ZrGa [I41/amd] by r2SCAN -> electrical resistivity along the a axis at 300 K 26 micro-ohm cm, resistivity ρ_c at T = 300 K 67 micro-ohm cm
BaZnSi [P6₃/mmc, #194] by r2SCAN -> electrical resistivity along the a axis at 300 K 47 micro-ohm cm, resistivity ρ_c at T = 300 K 140 micro-ohm cm
ErNiIn [P-62m] by r2SCAN -> electrical resistivity along the a axis at 300 K 69 micro-ohm cm, resistivity ρ_c at T = 300 K 26 micro-ohm cm
platinum monoboride [P-3m1, #164] by PBEsol+SOC -> electrical resistivity along the a axis at 300 K 14 micro-ohm cm, resistivity ρ_c at T = 300 K 32 micro-ohm cm
LaRhIr [Imma, #74] by r2SCAN -> electrical resistivity along the a axis at 300 K 36 micro-ohm cm, ρ_b(300 K) 38 micro-ohm cm, resistivity ρ_c at T = 300 K 40 micro-ohm cm
DyPtAs [P63/mmc] by r2SCAN -> electrical resistivity along the a axis at 300 K 49 micro-ohm cm, resistivity ρ_c at T = 300 K 40 micro-ohm cm
dicobalt boride [I4/mcm, #140] by PBEsol -> electrical resistivity along the a axis at 300 K 18 micro-ohm cm, resistivity ρ_c at T = 300 K 11 micro-ohm cm [observed: resistivity 33 μΩ cm (298 K)]
MgNi3Si6 [R-3m] by r2SCAN -> electrical resistivity along the a axis at 300 K 8.2 micro-ohm cm, resistivity ρ_c at T = 300 K 13 micro-ohm cm
HfGeTe [P4/nmm, #129] by r2SCAN -> electrical resistivity along the a axis at 300 K 11 micro-ohm cm, resistivity ρ_c at T = 300 K 190 micro-ohm cm
CaZn₄ [I4/mmm, #139] by r2SCAN -> electrical resistivity along the a axis at 300 K 12 micro-ohm cm, resistivity ρ_c at T = 300 K 14 micro-ohm cm
TaTe₃ [Cmcm, #63] by r2SCAN -> electrical resistivity along the a axis at 300 K 30 micro-ohm cm, ρ_b(300 K) 460 micro-ohm cm, resistivity ρ_c at T = 300 K 71 micro-ohm cm
HfAg [P4/nmm, #129] by r2SCAN -> electrical resistivity along the a axis at 300 K 15 micro-ohm cm, resistivity ρ_c at T = 300 K 22 micro-ohm cm
CaNi₂Si [P6₃/mmc, #194] by r2SCAN -> electrical resistivity along the a axis at 300 K 8.5 micro-ohm cm, resistivity ρ_c at T = 300 K 50 micro-ohm cm
LaYPd₄Sn₂ [P-6m2, #187] by r2SCAN -> electrical resistivity along the a axis at 300 K 18 micro-ohm cm, resistivity ρ_c at T = 300 K 53 micro-ohm cm
Ta₈Rh [I4/mmm, #139] by r2SCAN -> electrical resistivity along the a axis at 300 K 35 micro-ohm cm, resistivity ρ_c at T = 300 K 14 micro-ohm cm
CaBi [P6₃/mmc, #194] by PBEsol+SOC -> electrical resistivity along the a axis at 300 K 120 micro-ohm cm, resistivity ρ_c at T = 300 K 6.7 micro-ohm cm